{"compound": "TlBiF8", "space_group": "P2_1", "method": "r2SCAN+rVV10", "calculated band gap [eV]": 2.24}